At the HSE level, monoclinic ordered GeTe0.5Se0.5 (P2/m) (remark: doubtful: it includes the strain energy of another functional's geometry) shows an excess enthalpy over a mechanical mixture of R-3m GeTe and R-3m GeSe of 6.198 meV per atom.